Simulation summary

cubic In₂O₃, nitrogen atom occupying an oxygen lattice site, overall spin moment 1 μB when the defect charge is 0, 0 μB when it is -1 by HISS + one-dimensional multiphonon theory with HSE06 coupling (remark: depends on where the coupling is taken; such values missed their lab check badly, and real capture can be far faster) => direct multiphonon electron capture cross-section at 300 K, charge state 0 1.2e-19 cm²
amorphous In-Ga-Zn oxide (In:Ga:Zn = 1:3:6), O atom (bonded to 1 In, 1 Ga and 2 Zn; 2.90 Å from the defect) at an O vacancy holding one H (charge +1; as H on metal; the missing O was bonded to 1 Ga and 3 Zn; nearest metals Ga at 1.7 Å, Zn at 2.0 Å, Zn at 2.1 Å, Zn at 2.6 Å and Zn at 3.4 Å) by r2SCAN (remark: such values missed their lab check; a learned potential made the glass) => C_Q(¹⁷O) -3.03 MHz, EFG asymmetry parameter η 0.37
hydroxyl-terminated α-Al₂O₃(0001) (15.3 μ-OH/nm²), band of the bend of OH bonded to two Al (mixed with the Al-O stretch of O bonded to two Al and Zn; the 3rd highest in wavenumber of 4 such; 4 modes per cell) at the reacting site after the step O-SiMe3* + ZnEt2 → O-ZnEt* + SiMe3Et (earlier: SiMe3(NMe2) binds at O-H and loses NMe2 as HNMe2), cell area 1.4 nm² by rev-vdW-DF2 (remark: such values missed their lab check in r2SCAN+rVV10; the product may have lower forms; less sure, as it couples to atoms that were held) => intensity-weighted average harmonic wavenumber 788 1/cm
amorphous InZnO_x (In/Zn = 1/5), Zn atom (bonded to 4 O; 3.68 Å from the defect) at an O vacancy holding one H (charge -1; as H on metal; the missing O was bonded to 1 In and 3 Zn; nearest metals Zn at 1.9 Å, Zn at 2.0 Å, Zn at 2.1 Å, In at 2.6 Å and Zn at 3.1 Å) by HSE06 on r2SCAN geometries (remark: such values missed their lab check; a learned potential made the glass; metals trap two of the electrons, and in HSE06 such forms are almost never as stable as charge +1) => electric quadrupole interaction constant C_Q(⁶⁷Zn) -10.8 MHz
OH-terminated 4H-SiC(0001), one OH per outermost Si atom, ordered monolayer of the silanetriol C6H3F5O3Si (O-H* + R-Si(OH)3 → O-Si(OH)2R* + H2O, R = pentafluorophenyl), 3.05 molecules per square nanometre, with 1 in the computational cell by BEEF-vdW on rev-vdW-DF2 geometries (remark: this kind of calculation missed its lab check; on the hexagonally stacked one of this polytype's two terraces; such changes were mostly too negative; the silanes aren't cross-linked; the uncoated slab has two close forms, which differ in work function) => vacuum level shift ΔE_vac on coating, excluding band bending 0.85 eV
defect complex of an oxygen vacancy and an added sulfur atom near the a-Al₂O₃/a-SiO₂ heterointerface, 0.6 Å from interface 1 on the amorphous Al₂O₃ side by HSE06 (remark: one site in one model; shallow levels aren't counted; includes a wider rearrangement of the stack; a more oxidized form may be more stable; its depth differs with its charge) => most stable defect charge state with the Fermi energy at the amorphous Al₂O₃ valence-band edge 3 e, stable charge state at the CBM of amorphous Al₂O₃ 0.00 e
fluorite CaF₂, calcium vacancy neighboring the fluorine self-interstitial, ground-state configuration in each charge state by DD-r2SCAN (remark: not checked against measurements) => relaxation volume ΔV_rel of the 0 charge state 11.0 Å3
a-InGaZnO₄ (6.9 OH/nm²), band of the bend of OH bonded to Ga and In (the 3rd highest in wavenumber of 3 such; one mode per cell) at the reacting site after the step O-H* + O-SiH2(NEt2)* → (O)2SiH2* + HNEt2 (earlier: SiH2(NEt2)2 binds at O-H and loses NEt2 as HNEt2), cell area 1.2 nm² by PBEsol (remark: such values missed their lab check in r2SCAN+rVV10; one small patch, and a learned potential made the glass; the product may have lower forms) => harmonic frequency 857 1/cm
Ru in P6₃/mmc, #194, F(off-centre, vacant Ru site)–S(Ru site) pair, cell with 96 lattice sites, actual separation 4.09 Å, nominal site separation 4.27 Å, no bridging host atom, F 3-fold coordinated to Ru by RPBE on rescaled r2SCAN geometries (remark: the same calculation in r2SCAN missed its lab check on indium's pairs in Cu and Ag; may include binding to the vacancy beside F; the interaction reaches far, so further shells and periodic images may matter) => pair binding energy (positive when binding is favorable) 0.066 eV
amorphous SiO₂ surface with an OH density of 4.1 nm⁻², reaction O-H* + O-V(NMe2)3* → (O)2V(NMe2)2* + HNMe2 (later ligand exchange; following O-H* + V(NMe2)4 → O-V(NMe2)3* + HNMe2; the grafted V is bonded to one O of the surface), 1.45 nm² surface cell by transition-state theory on RPBE//r2SCAN+rVV10 (remark: r2SCAN+rVV10 missed its lab check on barriers; a higher saddle may lie on the way; one patch of a glass that a learned potential made) => log10 of the rate constant in s⁻¹ at 100 °C 6.5, log10 of the rate constant in s⁻¹ at 200 °C 7.7, log10 of the rate constant in s⁻¹ at 300 °C 8.5, log10 of the rate constant in s⁻¹ at 400 °C 9.1
clean Si(100)-p(2×2) (buckled dimers) + 10.2 Cl/nm², one impact of a neutral 35 eV Ar atom, vertical incidence, aimed 0.1 Å from the highest Si, line passing 1.85 Å from an Cl at z = +1.0 Å and 0.10 Å from an Si at z = 0 (z up from the top), slab 0 K, depth below the host's top atom, negative above by r2SCAN molecular dynamics (remark: one trajectory, not a mean) => kinetic energy of the substrate at t = 43.4 fs 22.64 eV, kinetic energy of the substrate at t = 75.1 fs 12.65 eV, kinetic energy of the substrate at t = 102.1 fs 12.72 eV, kinetic energy of the substrate at t = 129.1 fs 10.84 eV, kinetic energy of the substrate at t = 171.1 fs 11.98 eV, kinetic energy of the substrate at t = 631.6 fs 6.70 eV
tetragonal (P42/nmc) ZrO₂ co-doped with Al on 6.25% and Si on 3.12% of the cation sites, with compensating vacancies on 1.56% of the O sites, fully relaxed, single Zr₂₉Al₂SiO₆₃ SQS by r2SCAN+rVV10 => average length of bonds to Si 1.662 Å
short-circuited Rh(111)/wurtzite Al₀.₈₆Sc₀.₁₄N(0001)/Rh(111) capacitor, 8-cation-layer monodomain film, zigzag-chain ordering of the minority cation, abrupt interfaces, face-centered cubic rhodium strained to match by RPBE on r2SCAN+rVV10 geometries (remark: the same calculation in r2SCAN+rVV10 missed its lab check; includes any change in the interface's bonding) => electron barrier change ΔΦn upon polarization switching (away from the electrode minus toward it) -0.10 eV
aqueous conversion of [Hf(C6H10NO4)(OH)(H2O)2] (distorted capped trigonal prismatic, singlet, ligand bound by 2 alcohol O, 1 amine N and 1 carboxyl O) to [Hf(C6H10NO4)(OH)(H2O)] (octahedral, singlet, ligand bound by 2 alcohol O, 1 amine N and 1 carboxyl O), balanced by liquid water; ligand, in any protonation state: bicinate by r2SCAN-D4/SMD//B3LYP-D4 with no outer waters (remark: not checked against measurements) => standard Gibbs energy change at 25 °C -1.1 kJ/mol
N_O + H near the interface of amorphous HfO₂ on amorphous In₂O₃, 5.5 Å from interface 1 on the amorphous In₂O₃ side by HSE06 (remark: one site in one model; includes a wider rearrangement of the stack; an unsure charge correction; the passivant doesn't stay bonded at the defect; not checked against measurements) => energy of reaction for passivation, atoms referenced to H₂ molecules, Fermi energy at midgap of a-In₂O₃ (negative = exothermic) -2.71 eV
HfSiO4 in I41/amd, La on Hf's site next to a vacancy of O, charge -1, atom: O with 1 Si at 1.60 Å, 1 Hf at 2.16 Å and 1 La at 2.35 Å, 2.4 Å from the defect by HSE06 ΔSCF on r2SCAN geometries (remark: such values missed their lab check) => O 1s core-electron binding energy shift (ΔCEBE) relative to the pristine lattice -0.74 eV
amorphous In-Zn oxide (In:Zn = 2:1), O atom (of a hydroxyl; neighbours In at 2.13 Å (which has 5 O), Zn at 2.25 Å (4 O), In at 2.28 Å (6 O); H at 1.018 Å; 1.02 Å from the defect) at interstitial H (charge +1; as a hydroxyl; nearest metals In at 2.5 Å, In at 2.6 Å, Zn at 2.7 Å, In at 2.8 Å and Zn at 2.9 Å), 1 eV broadening, energy scale calibrated to ZnO's measured peak by r2SCAN with a full core hole (remark: not checked against measurements; a learned potential made the glass) => O K-edge XANES peak height (absolute cross section, peak 1 of 2) 0.84 Mb, O K-edge XANES peak height (absolute cross section, 2nd of 2 peaks) 1.32 Mb
α-SnO in P4/nmm, F on O's site next to interstitial H, charge +2, C1 symmetry, atom: the defect's H, with 1 O as neighbours by r2SCAN => largest eigenvalue of the on-site force-constant matrix (all other atoms held fixed) 39.0 eV/Å², on-site IFC (intermediate axis, other atoms fixed) 3.60 eV/Å², smallest eigenvalue of the on-site force-constant matrix with all other atoms held fixed 2.29 eV/Å², decrease in harmonic zero-point energy on replacing hydrogen with deuterium 89 meV
superlattice of alternating rutile TiO₂ and HfO₂ layers in the (101) orientation, alternating 3 and 1 cation planes, zero stress, space group Pc, ideal rutile axes by PBEsol (remark: not checked against measurements; the rutile cell can't hold a distortion that may lower it; functionals disagree on whether it's polar; the cell is polar, so this may be a frozen ferroelectric's response; undoped rutile TiO2 comes out much too soft) => polarization estimated from nominal ionic charges 12.3 μC cm⁻²
ScBr₃·(CH₃)₂NNH₂ adduct preceding gas-phase protolysis to Sc(CH₃N(CH₃)NH)Br₂ and HBr, spin-zero state by r2SCAN-D4//ωB97X-D3(BJ) (remark: not checked against measurements) => relative enthalpy at 298 K (vs. separated reactants) -183.1 kJ/mol
GaSe/Al₂Se₃ heterobilayer with polar α-In₂Se₃-type Al₂Se₃, 1×1-on-1×1 heterostructure, misfit strain in the polar layer, its tetrahedral side in contact, its dipole directed toward GaSe by optB86b-vdW (remark: not checked against measurements) => conduction band discontinuity, Ec(GaSe) − Ec(polar layer) -0.781 eV, conduction-band minimum (CBM) energy of GaSe, with the vacuum level below the polar layer set to zero -5.673 eV
the gas-phase dissociation SbMe2(NiPr2) → SbMe2 + NiPr2 by PBE0-D3(BJ)//ωB97X-D3(BJ) (remark: not checked against measurements) => bond dissociation energy at 0 K 2.08 eV
Ni₂Si in Pnma, #62, free-standing [001] nanowire (d = 0.76 nm), longitudinal transport at 300 K, one 30-atom Ni₂₀Si₁₀ unit per period by r2SCAN (remark: not checked against measurements; magnetic here, unlike the bulk, perhaps spuriously) => ballistic conductance Gb with EF shifted by -0.2 eV 3.24 G₀, ballistic conductance Gb with EF shifted by -0.1 eV 2.68 G₀, ballistic conductance Gb with EF shifted by +0.1 eV 2.61 G₀, ballistic conductance Gb with EF shifted by +0.2 eV 3.57 G₀
amorphous GaZnO_x (Ga/Zn = 1/2), Ga atom (bonded to 4 O; 3.39 Å from the defect) at interstitial H (charge -1; as H on metal; nearest metals Zn at 1.7 Å, Ga at 1.8 Å, Ga at 2.7 Å, Zn at 2.8 Å and Zn at 3.0 Å) by r2SCAN (remark: such values missed their lab check; a learned potential made the glass; usually not the lowest form at this charge; includes a lasting rearrangement of the glass) => nuclear quadrupole coupling constant C_Q of ⁷¹Ga -13.0 MHz, EFG asymmetry parameter η 0.53
pristine Mo(110) slab, band of the Si-H stretch of SiH bonded to four Mo (one mode per cell) at the reacting site after the step SiH2* → SiH* + H* (earlier: SiH4 dissociates at its bond to H, then the fragment gives H to the face), cell area 1.1 nm² by rev-vdW-DF2 (remark: such values missed their lab check in r2SCAN+rVV10; the product may have lower forms) => harmonic frequency 2086 1/cm
fully oxygen-covered TiN(111), with the O adatoms extending the N sublattice and a third of them carrying H, surface Ti atom (bonded to 3 O and 3 N, and to C of the adsorbate; 0.9 Å below the adsorbate-free surface's top heavy atom) beside intact adsorbed CF2, coverage = 1.08/nm2 by r2SCAN on r2SCAN+rVV10 geometries (remark: an idealized termination; at best metastable, as a reacted form is lower) => Bader charge on Ti in the ground state 1.90 e, Bader charge on core-ionised Ti, counting the hole's positive charge 1.52 e
rhombohedral Bi2Se3 in R-3m, interstitial Ta, in the growth that favours it most, with chemical potentials relative to the elements of -1.35 eV for Ta by r2SCAN+rVV10 with HSE06 band edges (remark: a lower state may be missing; an unsure finite-size correction; not checked against measurements) => charge-state +5 formation energy (EF at the VB maximum) -0.70 eV, defect formation energy with EF halfway between the VBM and CBM 1.32 eV
amorphous GaZnO_x (Ga/Zn = 5/1), Ga atom (bonded to 4 O and 1 H; to 4 O without the defect; 1.57 Å from the defect) at an O vacancy holding one H (charge +1; as H on metal; the missing O was bonded to 3 Ga; nearest metals Ga at 1.6 Å, Ga at 1.9 Å, Ga at 2.3 Å, Ga at 3.2 Å and Ga at 3.6 Å) by r2SCAN (remark: not checked against measurements; a learned potential made the glass; includes a lasting rearrangement of the glass; without the cell's charged background, about 0.2 eV higher per unit of positive charge; with the core hole its sign may differ) => Ga 1s binding energy shift in the initial-state approximation, relative to the Ga mean in the pristine film 0.65 eV, initial-state Ga 1s core-level binding energy shift relative to the same atom in the defect-free structure 0.53 eV
polar orthorhombic HfO₂ (space group Pca2_1) with 3.12% of the cations replaced by Ba and 6.25% by Ta, zero stress, single Hf₂₉Ta₂BaO₆₄ SQS, lowest-energy unconstrained switching path found, 32 f.u. reversed by HSE06 on r2SCAN+rVV10 geometries (remark: not checked against measurements) => polarization reversal barrier 56.3 meV per formula unit
m-ZrO₂, lead atom occupying a zirconium lattice site, overall spin moment 0 μB when the defect charge is 0, 1 μB when it is -1 by HSE06 (remark: one charge is never the lowest (negative U)) => acceptor ionization energy (0/−) 3.23 eV, transition level ε(0/−) measured down from the CBM 2.06 eV
Sn_5 cluster on W(110) with a 1/2 ML (2×1) O overlayer in threefold hollows, most stable flat-lying geometry by r2SCAN+rVV10 (remark: the flat form isn't level) => minimum Sn–Sn distance within the cluster 2.97 Å, nearest-neighbour distance to surface O 2.14 Å, net Bader charge of the cluster 1.10 e, cluster-projected net spin moment, Hirshfeld scheme 0.0 μB, cluster–substrate binding energy excluding the relaxation of the detached cluster (positive = bound) 8.48 eV
a single Bi adatom at a B step (with a triangular microfacet) of Hf(0001) by transition-state theory on RPBE with PBEsol's prefactor (remark: the same calculation in r2SCAN+rVV10 missed its lab check on barriers) => k_terrace per path for hopping (T = 25 °C) 4.8e+09 s⁻¹, k_terrace per path for hopping (T = 100 °C) 1.4e+10 s⁻¹, k_terrace per path for hopping (T = 250 °C) 4.9e+10 s⁻¹